{"compound": "gas-phase electron-impact dissociative ionization HCN + e⁻ → H⁺ + CN + 2e⁻", "system": "parent molecule: hydrogen cyanide", "method": "B2GP-PLYP-D3(BJ)//ωB97X-D3(BJ)", "remark": "this method's mean absolute error is over its lab check's limit", "thermochemical onset at 0 K [eV]": 19.09}